First-principles data

With r²SCAN+rVV10, we obtain for hexagonal MoS2(0001)/tetragonal ZrO2(101) a work of separation W_sep of 0.355 J/m2, a shortest nearest-neighbour distance across the interface of 2.95 Å and a dipole-induced potential shift at the interface of 0.0416 eV.
Calculations on cubic Ir(110)/cubic Ni3Ge(100) with r²SCAN+rVV10 yield a work of separation W_sep of 5.01 J/m2, a shortest nearest-neighbour distance across the interface of 2.32 Å and a Φ(film) − Φ(substrate) of 0.0972 eV.
With r²SCAN+rVV10, we obtain for cubic CaTe(100)/hexagonal PrBr3(11-20) a work of separation W_sep of 0.151 J/m2, a shortest nearest-neighbour distance across the interface of 3.16 Å and a dipole-induced potential shift at the interface of -0.272 eV.
With r²SCAN+rVV10, we obtain for tetragonal Nb3Si2(110)/orthorhombic Ca3GeO(100) (remark: this method failed a lab check: work of separation) a work of separation W_sep of 2.00 J/m2.
Calculations on P2/c MgWO4(110) on Pbcn MgNb2O6(010), fit 2 with r²SCAN+rVV10 yield a work of separation W_sep of 0.921 J/m2, a shortest nearest-neighbour distance across the interface of 2.02 Å and a dipole-induced potential shift at the interface of 0.348 eV.
With r²SCAN+rVV10, we obtain for rock-salt KI(100)/cubic MgTe2(100) a work of separation W_sep of 0.290 J/m2, a shortest nearest-neighbour distance across the interface of 3.44 Å and a dipole-induced potential shift at the interface of -0.832 eV.
With r²SCAN+rVV10, we obtain for tetragonal MgF2(110)/cubic CaS(100), coincidence cell 2 a work of separation W_sep of 0.503 J/m2, a shortest nearest-neighbour distance across the interface of 2.34 Å and a dipole-induced potential shift at the interface of 0.687 eV.
Calculations on Fm-3m CaO(100) on Pbam Ca2SnO4(010), fit 2 with r²SCAN+rVV10 yield a work of separation W_sep of 1.69 J/m2, a shortest nearest-neighbour distance across the interface of 2.14 Å and a dipole-induced potential shift at the interface of -2.36 eV.
Calculations on fcc Al(111)/B2 ErMg(110), coincidence cell 3 with r²SCAN+rVV10 yield a work of separation W_sep of 2.25 J/m2, a shortest nearest-neighbour distance across the interface of 2.75 Å and a Φ(film) − Φ(substrate) of 0.324 eV.
Calculations on trigonal La2O3(0001)/rhombohedral YOF(0001), coincidence cell 3 with r²SCAN+rVV10 yield a work of separation W_sep of 0.593 J/m2, a shortest nearest-neighbour distance across the interface of 2.34 Å and a dipole-induced potential shift at the interface of 0.362 eV.
With r²SCAN+rVV10, we obtain for cubic CdSe(110)/cubic BaSnO3(100) a work of separation W_sep of 0.945 J/m2, a shortest nearest-neighbour distance across the interface of 2.29 Å and a dipole-induced potential shift at the interface of 1.24 eV.
With r²SCAN+rVV10, we obtain for monoclinic LuNbO4(010)/chalcopyrite CaGeN2(110) a work of separation W_sep of 1.23 J/m2, a shortest nearest-neighbour distance across the interface of 2.12 Å and a dipole-induced potential shift at the interface of 0.954 eV.
With r²SCAN+rVV10, we obtain for fcc Al(110)/monoclinic BaTi2O5(10-1) (remark: this method failed a lab check: work of separation) a work of separation W_sep of 1.36 J/m2.
Calculations on cubic SrF2(110)/tetragonal InGaAs2(100) [zincblende (110)], coincidence cell 3 with r²SCAN+rVV10 yield a work of separation W_sep of 0.385 J/m2, a shortest nearest-neighbour distance across the interface of 2.12 Å and a dipole-induced potential shift at the interface of -1.81 eV.
With r²SCAN+rVV10, we obtain for Fm-3m Ir(100) on Pnma SrZrO3(010) (remark: this method failed a lab check: work of separation) a work of separation W_sep of 1.94 J/m2.
Calculations on Fm-3m CoSi2(111) on Fm-3m HgPo(100) with r²SCAN+rVV10 yield a work of separation W_sep of 1.47 J/m2, a shortest nearest-neighbour distance across the interface of 2.68 Å and a Φ(film) − Φ(substrate) of 0.423 eV.